Relaxed structures from a DFT study of interstitial Ni at the Ga core of the perfect 60° dislocation in GaAs (F-43m)

They can include metastable forms and reference structures, such as a clean host or a free molecule. Learned potentials proposed many of the starting structures, and made any amorphous part.

The defect in the dipole's cell (As288Ga288Ni, charge +1, net moment 1 μB), relaxed in r2SCAN:
577
Lattice="18.9511 -19.7375 -0.8986 22.6495 19.7375 0.508 0 0 16.0337" pbc="T T T"
As 24.848 -0.4 -0.225
As 23.026 -3.693 0.014
Ga 18.337 -2.879 -0.001
Ga 25.336 -2.857 0.021
Ga 23.19 -6.163 0.142
As 16.101 -3.753 0.086
As 20.648 -16.859 0.21
Ga 23.029 -16.025 0.207
As 23.192 -13.558 0.236
As 25.608 -10.276 0.232
Ga 20.934 -9.447 0.223
As 20.881 -6.983 0.164
As 27.959 -6.923 0.209
Ga 16.27 -6.193 0.223
As 30.341 -3.442 0.192
Ga 16.132 -16.032 0.267
As 16.282 -13.579 0.326
Ga 25.556 -12.767 0.252
Ga 18.587 -12.736 0.265
As 18.629 -10.28 0.267
Ga 27.954 -9.444 0.273
Ga 30.301 -6 0.275
Ga 14.073 -9.479 0.385
As 14.013 -7.058 0.39
Ga 11.646 -3.021 0.417
As 11.137 -0.647 0.383
As 11.786 -10.289 0.512
Ga 32.878 -2.746 0.495
Ga 9.476 -6.369 0.623
As 7.162 -7.05 0.725
As 9.471 -3.988 0.746
As 40.428 -0.435 0.664
As 33.512 -0.325 0.74
Ga 35.923 0.445 0.694
As 36.468 2.868 0.837
Ga 5.169 -2.856 0.877
Ga 1.2 0.444 1.048
Ga 32.141 3.965 0.996
Ga 34.459 7.044 0.962
As 5.709 -0.441 1.073
Ga 8.135 0.329 1.068
As 8.823 2.742 1.139
As 32.14 6.352 1.067
As 29.89 3.114 1.155
Ga 29.813 10.281 1.171
Ga 11.356 3.448 1.266
As 11.314 6 1.252
Ga 13.648 6.921 1.328
Ga 27.554 7.102 1.287
As 13.655 9.443 1.277
As 27.514 9.515 1.274
Ga 25.327 13.595 1.345
Ga 25.413 3.74 1.438
As 18.392 6.153 1.415
As 25.308 6.193 1.363
Ga 20.689 6.991 1.423
As 20.659 9.45 1.384
Ga 15.997 10.271 1.352
Ga 22.957 10.298 1.368
As 23.021 12.75 1.387
As 16.062 12.759 1.356
Ga 18.421 13.559 1.4
As 25.501 16.044 1.421
As 14.445 -0.545 1.545
As 16.249 2.833 1.463
As 23.183 2.862 1.521
Ga 18.548 3.688 1.494
As 18.62 16.023 1.459
Ga 20.995 16.867 1.467
Ga 16.674 0.386 1.669
Ga 23.621 0.424 1.739
As 21.366 -0.439 1.75
As 28.292 -0.371 1.794
As 19.522 -3.715 2.025
Ga 21.797 -2.88 1.989
As 26.609 -3.657 2.068
Ga 14.934 -2.929 2.073
Ga 28.96 -2.79 2.132
Ga 30.283 0.899 2.073
Ga 19.542 -16.02 2.222
Ga 22.044 -12.733 2.241
As 22.096 -10.266 2.229
Ga 24.426 -9.453 2.225
As 17.423 -7.011 2.227
As 24.391 -6.975 2.163
Ga 19.702 -6.169 2.159
Ga 26.718 -6.14 2.189
As 17.205 -16.882 2.258
As 19.714 -13.562 2.262
Ga 15.191 -12.726 2.344
As 29.118 -10.321 2.296
Ga 17.488 -9.457 2.275
As 31.476 -6.891 2.31
As 15.202 -10.293 2.374
Ga 12.873 -6.264 2.413
As 12.751 -3.852 2.4
Ga 10.643 -9.518 2.54
Ga 33.852 -6.125 2.456
As 34.016 -3.64 2.507
As 10.615 -7.122 2.599
Ga 36.452 -2.862 2.57
As 36.974 -0.432 2.688
Ga 39.357 0.423 2.678
Ga 6.074 -6.206 2.756
Ga 8.461 -3.095 2.792
Ga 32.587 0.731 2.784
As 6.159 -3.776 2.855
Ga 35.468 3.792 2.857
As 35.549 6.212 2.944
As 2.271 -0.413 3.047
As 33.173 3.088 2.973
As 9.049 -0.728 3.094
Ga 4.651 0.437 3.076
As 5.207 2.863 3.107
Ga 7.655 3.619 3.138
Ga 30.997 7.122 3.091
As 30.966 9.52 3.149
Ga 28.744 3.916 3.175
As 7.761 6.111 3.163
Ga 10.139 6.887 3.235
As 12.666 2.703 3.309
As 28.718 6.319 3.252
Ga 12.486 10.315 3.261
Ga 26.383 10.321 3.295
As 26.422 12.752 3.334
Ga 13.146 0.234 3.427
As 26.591 2.912 3.427
Ga 14.984 3.635 3.424
As 14.872 6.121 3.358
As 21.873 6.167 3.423
Ga 17.195 6.968 3.405
Ga 24.15 7.017 3.374
As 17.173 9.445 3.366
As 24.105 9.465 3.357
Ga 19.499 10.27 3.388
As 19.567 12.734 3.402
Ga 21.894 13.573 3.401
Ga 24.431 16.893 3.442
As 19.753 2.858 3.526
Ga 22.018 3.711 3.508
As 22.095 16.029 3.463
As 17.899 -0.446 3.72
Ga 20.158 0.412 3.714
Ga 27.04 0.494 3.731
As 24.821 -0.434 3.784
As 23.017 -3.709 4.023
Ga 18.337 -2.88 4.008
Ga 25.323 -2.874 4.027
As 16.102 -3.753 4.094
As 20.649 -16.859 4.217
Ga 23.029 -16.025 4.215
As 23.192 -13.558 4.244
As 25.608 -10.275 4.24
Ga 20.93 -9.452 4.231
As 20.876 -6.991 4.172
As 27.959 -6.923 4.218
Ga 16.271 -6.193 4.232
Ga 23.182 -6.173 4.151
As 30.343 -3.444 4.204
Ga 16.127 -16.033 4.273
As 16.281 -13.58 4.334
Ga 25.556 -12.767 4.26
Ga 18.586 -12.739 4.273
As 18.626 -10.283 4.275
Ga 27.953 -9.443 4.281
Ga 30.301 -6.001 4.285
Ga 14.074 -9.478 4.394
As 14.015 -7.057 4.398
Ga 11.646 -3.019 4.425
As 11.138 -0.645 4.393
As 11.789 -10.287 4.52
Ga 32.879 -2.743 4.504
Ga 9.476 -6.368 4.63
As 7.162 -7.047 4.735
As 40.429 -0.434 4.673
As 33.505 -0.321 4.746
Ga 35.917 0.445 4.702
As 9.471 -3.987 4.754
As 36.462 2.869 4.842
Ga 5.17 -2.855 4.886
Ga 32.14 3.97 5.009
Ga 34.452 7.046 4.968
As 5.71 -0.44 5.082
Ga 8.136 0.33 5.076
Ga 1.201 0.444 5.057
As 8.823 2.742 5.147
As 29.905 3.106 5.144
As 32.138 6.358 5.063
Ga 29.813 10.285 5.176
Ga 11.356 3.448 5.275
As 11.313 6 5.261
Ga 13.647 6.921 5.339
Ga 27.556 7.085 5.266
As 13.654 9.442 5.286
As 27.52 9.502 5.274
Ga 25.434 3.746 5.42
As 18.399 6.154 5.421
As 25.31 6.191 5.366
Ga 20.7 6.989 5.42
As 20.662 9.449 5.39
Ga 15.996 10.271 5.361
Ga 22.964 10.29 5.367
As 23.024 12.745 5.393
As 16.062 12.759 5.365
Ga 18.42 13.559 5.409
Ga 25.327 13.598 5.355
As 25.502 16.046 5.431
As 16.246 2.833 5.473
As 23.203 2.862 5.516
Ga 18.543 3.688 5.504
As 18.62 16.023 5.468
Ga 20.995 16.868 5.477
As 14.445 -0.545 5.553
Ga 16.673 0.386 5.676
Ga 23.615 0.421 5.744
As 21.362 -0.441 5.76
As 28.277 -0.363 5.779
As 19.521 -3.717 6.034
Ga 21.795 -2.882 5.996
As 26.605 -3.659 6.075
Ga 14.934 -2.929 6.081
Ga 28.95 -2.78 6.132
Ga 30.271 0.899 6.074
Ga 19.542 -16.021 6.229
Ga 22.044 -12.734 6.249
As 22.095 -10.268 6.237
Ga 24.425 -9.455 6.234
As 17.423 -7.013 6.236
As 24.39 -6.978 6.171
Ga 19.701 -6.171 6.168
Ga 26.717 -6.141 6.197
As 17.205 -16.882 6.264
As 19.714 -13.563 6.27
As 29.117 -10.321 6.304
Ga 17.488 -9.458 6.284
As 31.476 -6.892 6.319
Ga 15.189 -12.727 6.352
As 15.203 -10.294 6.383
Ga 12.874 -6.263 6.42
As 12.751 -3.852 6.408
Ga 10.643 -9.518 6.546
Ga 33.852 -6.125 6.464
As 34.016 -3.639 6.514
As 10.616 -7.122 6.606
Ga 36.451 -2.862 6.578
As 36.972 -0.432 6.694
Ga 39.355 0.424 6.685
Ga 6.074 -6.204 6.763
Ga 8.462 -3.095 6.801
Ga 32.574 0.73 6.792
As 6.159 -3.775 6.864
Ga 35.468 3.791 6.867
As 35.547 6.212 6.948
As 33.176 3.085 6.98
As 9.05 -0.728 7.103
As 2.272 -0.412 7.056
Ga 4.651 0.436 7.085
As 5.206 2.863 7.116
Ga 7.654 3.619 7.146
Ga 31.002 7.119 7.089
Ga 28.764 3.902 7.168
As 7.76 6.111 7.171
As 28.725 6.309 7.237
Ga 10.138 6.887 7.244
As 30.967 9.518 7.153
As 12.665 2.703 7.318
Ga 12.485 10.314 7.269
Ga 26.389 10.315 7.291
As 26.424 12.748 7.34
Ga 13.146 0.233 7.436
As 26.601 2.908 7.413
Ga 14.982 3.635 7.433
As 14.876 6.121 7.366
As 21.877 6.163 7.426
Ga 17.201 6.968 7.411
Ga 24.151 7.016 7.365
As 17.175 9.445 7.373
As 24.109 9.463 7.36
Ga 19.5 10.269 7.392
As 19.568 12.733 7.41
Ga 21.896 13.57 7.406
As 19.759 2.858 7.53
Ga 22.029 3.707 7.501
As 22.096 16.027 7.471
Ga 24.431 16.894 7.45
As 17.897 -0.447 7.729
Ga 20.155 0.411 7.721
Ga 27.043 0.49 7.728
As 24.823 -0.435 7.789
As 23.016 -3.709 8.03
Ga 18.337 -2.88 8.016
Ga 25.322 -2.874 8.034
As 16.101 -3.754 8.103
As 20.647 -16.858 8.226
Ga 23.028 -16.026 8.223
As 25.607 -10.276 8.249
Ga 20.931 -9.452 8.24
As 20.876 -6.992 8.18
As 27.958 -6.923 8.225
Ga 16.271 -6.193 8.24
Ga 23.182 -6.174 8.159
As 30.339 -3.443 8.205
Ga 16.133 -16.033 8.281
As 16.283 -13.58 8.34
As 23.191 -13.559 8.253
Ga 25.555 -12.768 8.27
Ga 18.587 -12.739 8.281
As 18.627 -10.284 8.283
Ga 27.953 -9.443 8.289
Ga 30.3 -5.999 8.29
Ga 14.074 -9.478 8.402
As 14.014 -7.057 8.406
Ga 11.646 -3.019 8.433
As 11.138 -0.644 8.403
As 11.789 -10.288 8.527
Ga 32.876 -2.744 8.51
Ga 9.477 -6.368 8.637
As 7.163 -7.048 8.742
As 40.428 -0.434 8.681
As 33.505 -0.323 8.749
Ga 35.917 0.445 8.709
As 9.472 -3.987 8.763
As 36.471 2.866 8.847
Ga 5.17 -2.856 8.894
Ga 32.142 3.968 9.014
Ga 34.455 7.046 8.972
As 5.71 -0.441 9.091
Ga 8.136 0.329 9.085
Ga 1.2 0.444 9.065
As 32.141 6.356 9.065
As 8.822 2.742 9.156
As 29.906 3.109 9.155
Ga 27.57 7.084 9.249
Ga 29.816 10.285 9.178
Ga 11.355 3.448 9.284
As 11.314 6 9.269
Ga 13.648 6.921 9.346
As 13.655 9.442 9.295
As 27.523 9.5 9.276
Ga 25.438 3.733 9.397
As 18.403 6.153 9.429
As 25.328 6.18 9.35
Ga 20.706 6.99 9.424
As 20.663 9.449 9.396
Ga 15.997 10.272 9.368
Ga 22.963 10.29 9.367
As 23.025 12.744 9.4
As 16.061 12.76 9.373
Ga 18.42 13.559 9.416
Ga 25.329 13.594 9.359
As 25.502 16.044 9.439
As 16.248 2.833 9.48
As 23.204 2.859 9.517
Ga 18.547 3.687 9.507
As 18.62 16.023 9.476
Ga 20.994 16.868 9.484
As 14.445 -0.545 9.563
Ga 16.674 0.386 9.685
Ga 23.616 0.418 9.748
As 21.361 -0.442 9.767
As 28.285 -0.37 9.778
As 19.52 -3.717 10.042
Ga 21.795 -2.883 10.004
As 26.606 -3.659 10.082
Ga 14.934 -2.929 10.089
Ga 28.954 -2.783 10.137
Ga 30.274 0.901 10.082
Ga 19.541 -16.02 10.239
As 22.095 -10.268 10.246
Ga 24.425 -9.455 10.243
As 17.423 -7.012 10.244
As 24.39 -6.978 10.179
Ga 19.701 -6.171 10.176
Ga 26.717 -6.141 10.205
As 17.204 -16.881 10.274
As 19.713 -13.563 10.279
Ga 22.043 -12.734 10.258
As 29.117 -10.32 10.313
Ga 17.488 -9.458 10.292
As 31.476 -6.891 10.325
Ga 15.194 -12.726 10.359
As 15.203 -10.293 10.391
Ga 12.874 -6.264 10.428
As 12.751 -3.853 10.417
Ga 33.852 -6.124 10.472
As 34.015 -3.639 10.521
Ga 10.645 -9.519 10.554
As 10.615 -7.123 10.615
Ga 36.451 -2.862 10.586
As 36.973 -0.431 10.702
Ga 39.355 0.424 10.694
Ga 6.074 -6.206 10.771
Ga 8.461 -3.096 10.809
Ga 32.578 0.723 10.797
As 6.158 -3.777 10.873
Ga 35.481 3.789 10.87
As 33.192 3.076 10.975
As 35.553 6.21 10.951
As 9.048 -0.73 11.112
As 2.271 -0.413 11.064
Ga 4.65 0.436 11.093
As 5.206 2.863 11.124
Ga 31.008 7.122 11.083
Ga 7.654 3.619 11.155
Ga 28.761 3.905 11.174
As 7.76 6.111 11.18
As 28.729 6.312 11.233
As 30.966 9.519 11.161
As 12.666 2.702 11.326
Ga 10.138 6.887 11.252
Ga 24.154 7.03 11.314
Ga 12.485 10.315 11.277
Ga 26.392 10.313 11.292
As 26.424 12.746 11.347
Ga 13.145 0.231 11.445
As 26.605 2.884 11.385
Ga 14.984 3.634 11.441
As 14.875 6.12 11.373
As 21.884 6.163 11.437
Ga 17.2 6.967 11.417
As 17.175 9.444 11.381
As 24.109 9.471 11.368
Ga 19.501 10.269 11.399
As 19.568 12.733 11.417
Ga 21.895 13.57 11.413
As 19.759 2.858 11.536
Ga 22.028 3.708 11.5
As 22.095 16.026 11.478
Ga 24.431 16.892 11.458
As 17.899 -0.445 11.738
Ga 20.159 0.411 11.73
Ga 27.045 0.472 11.721
As 24.82 -0.437 11.797
As 23.017 -3.709 12.039
Ga 18.338 -2.879 12.024
Ga 25.323 -2.877 12.043
As 16.102 -3.753 12.112
As 20.648 -16.859 12.235
Ga 23.028 -16.025 12.232
Ga 20.931 -9.452 12.248
As 20.876 -6.991 12.189
As 27.959 -6.922 12.234
Ga 16.272 -6.193 12.248
Ga 23.183 -6.174 12.167
As 30.341 -3.442 12.213
Ga 16.131 -16.033 12.292
As 23.192 -13.558 12.262
Ga 25.555 -12.767 12.278
Ga 18.586 -12.739 12.291
As 18.627 -10.283 12.292
As 25.608 -10.275 12.258
Ga 27.953 -9.443 12.298
Ga 30.301 -5.999 12.299
As 16.282 -13.58 12.351
Ga 14.075 -9.479 12.41
As 14.014 -7.058 12.415
Ga 11.645 -3.022 12.442
As 11.137 -0.648 12.411
As 11.787 -10.29 12.535
Ga 32.878 -2.744 12.52
Ga 9.474 -6.373 12.645
As 40.427 -0.434 12.689
Ga 35.921 0.446 12.717
As 7.158 -7.054 12.752
As 9.469 -3.991 12.771
As 33.509 -0.322 12.759
Ga 5.169 -2.857 12.902
As 36.467 2.869 12.86
Ga 32.173 3.949 13.01
As 32.154 6.338 13.049
Ga 34.469 7.044 12.977
As 5.708 -0.441 13.099
Ga 8.134 0.329 13.093
Ga 1.2 0.444 13.073
As 29.939 3.073 13.127
As 8.823 2.742 13.164
Ga 29.811 10.276 13.186
Ga 11.356 3.448 13.292
Ga 25.42 3.676 13.35
As 11.314 6 13.277
Ga 27.614 7.096 13.253
As 13.655 9.443 13.302
As 27.505 9.502 13.292
As 18.401 6.153 13.434
As 25.242 6.232 13.398
Ga 13.648 6.921 13.354
Ga 20.702 6.991 13.434
As 20.661 9.449 13.405
Ga 15.997 10.271 13.376
Ga 22.96 10.289 13.382
As 23.023 12.743 13.407
As 16.062 12.76 13.381
Ga 18.42 13.559 13.424
Ga 25.328 13.592 13.367
As 25.501 16.042 13.447
As 16.25 2.833 13.488
As 23.183 2.86 13.527
Ga 18.55 3.687 13.517
As 18.62 16.023 13.484
Ga 20.994 16.867 13.492
As 14.445 -0.546 13.571
Ga 16.674 0.385 13.694
As 21.367 -0.437 13.778
As 28.289 -0.37 13.778
Ga 23.625 0.42 13.76
Ga 21.799 -2.88 14.013
As 19.523 -3.713 14.051
As 26.607 -3.657 14.093
Ga 14.933 -2.93 14.098
Ga 28.956 -2.791 14.149
Ga 30.295 0.87 14.079
Ga 19.542 -16.02 14.247
As 24.391 -6.976 14.188
Ga 19.703 -6.169 14.185
Ga 26.718 -6.141 14.215
As 17.205 -16.881 14.283
As 19.714 -13.562 14.288
Ga 22.044 -12.733 14.267
As 22.096 -10.267 14.255
As 29.118 -10.32 14.321
Ga 17.489 -9.457 14.301
Ga 24.426 -9.454 14.252
As 17.424 -7.011 14.253
As 31.476 -6.891 14.334
Ga 15.191 -12.726 14.369
As 15.203 -10.293 14.4
Ga 12.873 -6.267 14.437
As 12.749 -3.855 14.425
Ga 33.852 -6.125 14.481
As 34.016 -3.639 14.531
Ga 10.644 -9.522 14.563
As 10.612 -7.125 14.623
Ga 36.452 -2.862 14.595
Ni 26.89 5.117 14.616
As 36.973 -0.432 14.711
Ga 39.356 0.424 14.703
Ga 6.073 -6.207 14.781
Ga 8.461 -3.096 14.818
Ga 32.593 0.723 14.812
As 6.157 -3.777 14.881
Ga 35.475 3.79 14.886
As 33.18 3.082 15.001
As 35.546 6.211 14.968
As 9.047 -0.729 15.119
As 2.271 -0.413 15.072
Ga 4.65 0.437 15.101
As 5.207 2.863 15.132
Ga 31.091 7.115 15.083
Ga 7.654 3.619 15.163
Ga 28.85 3.852 15.156
As 7.761 6.111 15.188
As 30.958 9.512 15.17
As 12.667 2.703 15.334
As 28.767 6.361 15.314
Ga 10.139 6.887 15.26
Ga 12.486 10.315 15.286
Ga 26.382 10.313 15.32
Ga 14.985 3.635 15.449
As 14.876 6.121 15.381
Ga 17.201 6.968 15.426
Ga 24.112 7.039 15.43
As 17.175 9.445 15.39
As 24.096 9.48 15.388
Ga 19.5 10.269 15.412
As 19.568 12.733 15.426
As 26.422 12.747 15.356
Ga 21.895 13.569 15.422
Ga 13.146 0.233 15.454
As 19.761 2.858 15.547
As 26.528 2.892 15.453
Ga 22.031 3.713 15.532
As 21.853 6.165 15.455
As 22.095 16.026 15.486
Ga 24.431 16.892 15.466
As 17.898 -0.445 15.746
Ga 20.158 0.41 15.74
Ga 27.109 0.464 15.759
